Simulation summary

compound  symmetry  system  method  remark  energy of substitution [eV]
Cu₃CsS₂  #164  Cl_{S} center, 1 in every 12 substituted  r2SCAN+D3(BJ)  -  1.48
D0c AlPt₃  -  Pd_{Pt} center (site 1 of 2), 1 in every 24 substituted  PET-OMat-S (machine-learned potential)  -  0.09
MgScZr2C  P4/mmm  O substituting for C, 1 in 6  r²SCAN  -  -4.20
BiPtSe  #198  W_{Bi} center, 1 in every 8 substituted  PBEsol  -  2.84
SnGe₂Si₃N₈  #44  O_{N} center (next to 2 Ge and 2 Si), 1 in every 16 substituted  HSE06  doubtful: it includes the strain energy of another functional's geometry  -0.19
Ag2In2GeSe6  Cc  Bi substituting for Ge, 1 in 4  BEEF-vdW  doubtful: it includes the strain energy of another functional's geometry  1.44
Cr2Ti2WC5  R-3m  V substituting for W, 1 in 4  r²SCAN  -  -1.34
ZnIrMg₄  #87  Ag_{Ir} center, 1 in every 10 substituted  rev-vdW-DF2  doubtful: it includes the strain energy of another functional's geometry  0.95
4H-niobium diselenide  -  Na_{Nb} center (site 1 of 3), 1 in every 16 substituted  rVV10  doubtful: the cells may differ in a second way, such as a distortion that only some of them made, so their differences needn't come from the stated change  2.43
MnNb₂Ta₂  #139  Sc_{Ta} center, 1 in every 10 substituted  mBEEF  doubtful: it includes the strain energy of another functional's geometry  0.90
Al₆GaYN₈  #111  Sc_{Y} center, 1 in every 4 substituted  HSE06  doubtful: it includes the strain energy of another functional's geometry  -1.36
trirutile nickel tantalate  -  Mn_{Ta} center, 1 in every 8 substituted  HSE06  doubtful: it includes the strain energy of another functional's geometry  7.38
calcium orthostannate  #55  B_{Sn} center, 1 in every 4 substituted  r2SCAN+D3(BJ)  doubtful: it includes the strain energy of another functional's geometry  1.72
A15 V3Pt  Pm-3n  Cd substituting for Pt, 1 in 8  PBEsol  -  2.86
indium bismuthide  #129  Mn_{In} center, 1 in every 16 substituted  PET-OMat-S (machine-learned potential)  -  1.20
Sc6FeZn5  C2/m  Y substituting for Sc (next to 1 Fe, 6 Sc and 7 Zn), 1 in 12  WC  doubtful: it includes the strain energy of another functional's geometry  0.28
Co2FeSi  Fm-3m  Sb substituting for Co, 1 in 16  r²SCAN  -  5.71
SnCdPAs  #24  Sb_{As} center, 1 in every 8 substituted  optB88-vdW  doubtful: it includes the strain energy of another functional's geometry  0.41
ScHf2NbO8  C2  F substituting for O (4-fold site), 1 in 16  SevenNet-0 (machine-learned potential)  -  0.03
MnP-type WP  Pnma  Br substituting for P, 1 in 16  r2SCAN-L  doubtful: it includes the strain energy of another functional's geometry  3.73
B11 TiAg  P4/nmm  Fe substituting for Ag, 1 in 16  r²SCAN  -  0.94
D024 Pd₃Ti  -  Bi_{Ti} center (site 2 of 2), 1 in every 12 substituted  vdW-DF3-opt2  doubtful: it includes the strain energy of another functional's geometry  2.07
2H-SiC  P63mc  Se substituting for C, 1 in 36  LDA  doubtful: it includes the strain energy of another functional's geometry  5.48
Pt₃Si  #62  Ge_{Si} center, 1 in every 8 substituted  HSE06  -  0.98